Calculated properties

adatom of H on free-standing monolayer MoS2 (2H) under 2% biaxial tension; HSE06; thermodynamically stable charge state with the Fermi level at mid-gap: 1 e; most positive stable charge state: 1 e; lower limit of the stable charge-state range: 0.00 e
Al-for-In substitution in a freestanding monolayer of InSe; rev-vdW-DF2; thermodynamically stable charge state with the Fermi level at mid-gap: 0.00 e
substitutional Os on the Mo site in freestanding 2H-MoTe$_{2}$ monolayer; HSE06; thermodynamically stable charge state with the Fermi level at mid-gap: 0.00 e; most positive stable charge state: 1 e; lower limit of the stable charge-state range: -1 e
H adatom on free-standing monolayer 2H-WSe$_{2}$; HSE06; thermodynamically stable charge state with the Fermi level at mid-gap: 0.00 e; most positive stable charge state: 1 e; lower limit of the stable charge-state range: -1 e
vacancy of W in free-standing monolayer WS2 (2H) under 2% biaxial compression; r²SCAN+rVV10 (remark: a further charge may be stable); thermodynamically stable charge state with the Fermi level at mid-gap: 0.00 e
Se_Pt in free-standing monolayer 1T-PtSe$_{2}$; dielectric-dependent range-separated hybrid r²SCAN; thermodynamically stable charge state with the Fermi level at mid-gap: 0.00 e; most positive stable charge state: 1 e; lower limit of the stable charge-state range: 0.00 e
Rh on Pd's site in free-standing monolayer PdS2 (pentagonal); dielectric-dependent range-separated hybrid r²SCAN (remark: a charge is only barely stable); thermodynamically stable charge state with the Fermi level at mid-gap: 0.00 e; most positive stable charge state: 1 e; lower limit of the stable charge-state range: -1 e
Hf interstitial impurity inside a free-standing octahedral (1T) HfSe$_{2}$ monolayer; rev-vdW-DF2 (remark: a further charge may be stable); thermodynamically stable charge state with the Fermi level at mid-gap: 1 e
a vacancy of B beside a vacancy of N in free-standing monolayer h-BN; r²SCAN+rVV10; thermodynamically stable charge state with the Fermi level at mid-gap: -1 e
K adatom on free-standing monolayer 2H-MoSe$_{2}$; rev-vdW-DF2 (remark: a further charge may be stable); thermodynamically stable charge state with the Fermi level at mid-gap: 1 e
Ge_Sn in free-standing monolayer 1T-SnS$_{2}$; r²SCAN+rVV10 (remark: a further charge may be stable); thermodynamically stable charge state with the Fermi level at mid-gap: 0.00 e
Na adatom on a freestanding 1T-phase HfS$_{2}$ monolayer; r²SCAN+rVV10; thermodynamically stable charge state with the Fermi level at mid-gap: 1 e
Cl_Zr in free-standing monolayer β-ZrNCl; rev-vdW-DF2; thermodynamically stable charge state with the Fermi level at mid-gap: -1 e
O-for-Se substitution in a freestanding monolayer of GaSe; dielectric-dependent range-separated hybrid r²SCAN; thermodynamically stable charge state with the Fermi level at mid-gap: 0.00 e; most positive stable charge state: 0.00 e; lower limit of the stable charge-state range: -1 e
P-for-Te substitution in a freestanding monolayer of GaTe; dielectric-dependent range-separated hybrid r²SCAN; thermodynamically stable charge state with the Fermi level at mid-gap: -1 e; most positive stable charge state: 1 e; lower limit of the stable charge-state range: -1 e
Ti_ad on free-standing monolayer PdSe$_{2}$ (pentagonal); dielectric-dependent range-separated hybrid r²SCAN; thermodynamically stable charge state with the Fermi level at mid-gap: 0.00 e; most positive stable charge state: 1 e; lower limit of the stable charge-state range: -1 e